Computed values

| formula | method | remark | n-type SBH [eV] | p-type SBH [eV] |
|---|---|---|---|---|
| CuMnAs (100) [P4/nmm]/Ge2Sb2Te5 (0001) [P-3m1] | r2SCAN+rVV10 with HSE06 band edges | this method failed a lab check: a barrier's change between two metals on one substrate | 0.52 | -0.19 |
| TiAl3 (112) [I4/mmm]/SnNb2O6 (100) [C2/c] | r2SCAN+rVV10 with HSE06 band edges | this method failed a lab check: a barrier's change between two metals on one substrate | 0.97 | 1.51 |